DFT results

When an iron–gallium defect pair (Fe<sub>i</sub>–Ga<sub>Si</sub>) in silicon-I (charge +1, spin 2, about Cs symmetry, nucleus: Si with 4 Si at 2.36 to 2.40 Å and 1 Fe at 2.89 Å, 2.89 Å from the atom with the most spin, mean of 2 alike) is calculated with PBEsol on HSE06 geometries, the local spin population from Voronoi analysis is 0.012 electrons.
When Pd<sub>5</sub>InP (space group #123) (r2SCAN-relaxed structure) is calculated with r2SCAN, the average Fermi velocity is 7.10 ×10⁵ m/s.
We ran B2GP-PLYP-D3(BJ)//ωB97X-D3(BJ) on the gas-phase dissociative electron attachment e⁻ + Se(NMe2)(OH) → Se(NMe2)⁻ + OH (remark: not checked against measurements) and found that its 0 K thermochemical limit for the reaction is 1.16 eV.
We ran rev-vdW-DF2//r2SCAN+rVV10 on the reaction Hf* + 4 F* + 2 NH3(g) → Hf vacancy + HfF2(NH2)2(g) + 2 HF(g) at a top Hf atom (originally bonded to already come out onto the surface, 6.3 Å from its site, and has 6 F) on fluorinated monoclinic HfO2(-111), with 18.3 F per nm² (in a rebuilt form of the surface, 1.31 nm² cell) (remark: r2SCAN+rVV10 missed its lab check on which materials etch; the surface has many rebuilt forms, and lower ones may exist; the surface is metastable, as it has a lower form) and found that its energy change of the overall reaction per etched atom is 4.57 eV.